Simulation summary

GW (G0W0 from PBE) gives rock-salt NaCl [Fm-3m] (at 2 GPa) a theoretical electronic band gap of 8.41 eV. Experimentally, NaCl (Fm-3m) at ambient pressure has a band gap of 9.1 eV. DFT-PBE predicts that orthorhombic Ti3Mo5N8 [Pmm2, No. 25] has a formation energy from the elements of -0.89 eV/atom.